Computed values

Task: estimate the r2SCAN molecular dynamics result for the recoil ejection of TiCl3 from the surface of initially bare TiN(100), then modified (N replaced by 3 Cl: 5.6 per nm²) (kick along the outward normal to the group TiCl3 as a whole, which has 2 Ti-Cl bonds to the surface and whose Ti lies 1.39 Å below the highest atom, 0.71 nm² cell at 0 K, one trajectory after a recoil of 0.7788 eV, the departing fragment being the kicked atoms with any ligands that hung on them, less any that have broken away) (remark: may be off, as the trajectory didn't conserve energy well).
Answer: Δz_frag at t = 66.94 fs 0.51 Å, Δz_frag at t = 210.09 fs 1.00 Å, Δz_frag at t = 381.32 fs 1.50 Å and Δz_frag at t = 541.31 fs 2.00 Å

Q: What does r2SCAN molecular dynamics give for the recoil ejection of MoN from the surface of molybdenum (110) (clean starting surface, added nitrogen coverage 7.2 nm⁻²) (whole MoN group kicked away from the surface along its normal, ligands shared with neighbours included, 10 Mo-Mo, 1 Mo-N and 2 N-Mo surface bonds, Mo 1.01 Å below the topmost atom, 0.84 nm² slab cell at 0 K, single trajectory, 16.71 eV recoil, fragment = kicked atoms and clinging ligands, less whatever has broken away)?
A: The Δz_frag at t = 9.68 fs is 0.51 Å, the Δz_frag at t = 20.18 fs is 1.02 Å, the Δz_frag at t = 31.38 fs is 1.51 Å, the Δz_frag at t = 45.46 fs is 2.04 Å, the Δz_frag at t = 60.74 fs is 2.54 Å and the Δz_frag at t = 76.95 fs is 3.06 Å.

Q: What does r2SCAN molecular dynamics give for the recoil ejection of Al from the surface of α-Al2O3(0001) hydroxylated to 15.3 bridging OH per nm² (kick along the outward normal to the Al atom, which has 6 Al-O bonds to the surface and lies 1.76 Å below the highest atom, 1.37 nm² cell at 0 K, one trajectory after a recoil of 8.111 eV, the departing fragment being the kicked atoms with any ligands that hung on them, less any that have broken away) (remark: may be off, as the trajectory didn't conserve energy well)?
A: The Δz_frag at t = 144.17 fs is 3.52 Å, the Δz_frag at t = 160.67 fs is 4.02 Å, the Δz_frag at t = 230.69 fs is 4.52 Å and the Δz_frag at t = 259.24 fs is 5.01 Å.

Q: What does r2SCAN molecular dynamics give for the recoil ejection of Hf(OH) from the surface of amorphous HfO2 with 6.7 OH per nm² (kick along the outward normal to the group Hf(OH) as a whole, which has 5 Hf-O bonds to the surface and whose Hf lies 3.64 Å below the highest atom, 1.19 nm² cell at 0 K, one trajectory after a recoil of 21.96 eV, the departing fragment being the kicked atoms with any ligands that hung on them, less any that have broken away) (remark: may be off, as the trajectory didn't conserve energy well; a learned potential made the glass)?
A: The Δz_frag at t = 102.57 fs is 3.51 Å, the Δz_frag at t = 124.96 fs is 4.03 Å, the Δz_frag at t = 147.2 fs is 4.51 Å, the Δz_frag at t = 171.47 fs is 5.01 Å, the Δz_frag at t = 198.63 fs is 5.52 Å and the Δz_frag at t = 227.11 fs is 6.01 Å.

Task: estimate the r2SCAN molecular dynamics result for the recoil ejection of SiF(OH) from the surface of α-cristobalite SiO2(101) with 4.9 F per nm², then modified (added HF: 0.6 per nm²) (kick along the outward normal to the group SiF(OH) as a whole, which has 2 Si-O bonds to the surface and whose Si lies 1.47 Å below the highest atom, 1.63 nm² cell at 0 K, one trajectory after a recoil of 17.18 eV, the departing fragment being the kicked atoms with any ligands that hung on them, less any that have broken away).
Answer: Δz_frag at t = 7.5 fs 0.52 Å, Δz_frag at t = 16.77 fs 1.07 Å, Δz_frag at t = 26.88 fs 1.54 Å, Δz_frag at t = 44.05 fs 2.01 Å and Δz_frag at t = 74.57 fs 2.50 Å